DFT results

[optB88-vdW] CaCrNiAs2 (I-4m2): electronic DOS in a window of about ±0.4 eV centered on the Fermi energy = 0.596 states/eV per atom, electron spin polarization in an energy window around E_F = 27.10 %, largest local spin magnetic moment μ_spin = 2.191 μB
[r2SCAN meta-GGA] In3Ga2As2Sb3 (F222), Cd substituting for In (next to 4 As), 1 in 9: computed energy gap between occupied and unoccupied states = 0.000 eV